Crystal & Symmetry & System & experiment & Functional & Result \\
\hline
Pb$_{2}$SSe & P4/mmm, No. 123 & - & - & LDA & Hill-averaged shear modulus G$_{H}$ 33.05 GPa; Young's modulus (Voigt–Reuss–Hill average) 84.05 GPa; C11 104.2 GPa; C12 66.22 GPa; C13 13.76 GPa; C33 156.2 GPa \\
rock-salt ZnS & Fm-3m & - & ZnS (phase not stated): shear modulus = 33 GPa (ceramic, 293 K, polycrystal average computed from measured single-crystal data), Young's modulus = 74.5 GPa (FLIR grade), Poisson's ratio = 0.29 (FLIR grade) & PBEsol & Hill-averaged shear modulus G$_{H}$ 50.13 GPa; Young's modulus (Voigt–Reuss–Hill average) 128.7 GPa; C11 159.5 GPa; C12 69.14 GPa; C44 53.72 GPa; Poisson's ratio from the Hill-averaged bulk and shear moduli 0.284 \\
SiSn & P-6m2, No. 187 & - & - & LDA & Hill-averaged shear modulus G$_{H}$ 42.54 GPa; Young's modulus (Voigt–Reuss–Hill average) 105.0 GPa; C11 131.5 GPa; C12 38.96 GPa; C13 25.15 GPa \\
calcium cadmium bromide (CaCdBr$_{4}$) & C2/m, No. 12 & constrained to the CaCdCl$_{4}$ lattice & - & PBEsol+D3 & Hill-averaged shear modulus G$_{H}$ 16.75 GPa; Young's modulus (Voigt–Reuss–Hill average) 46.30 GPa \\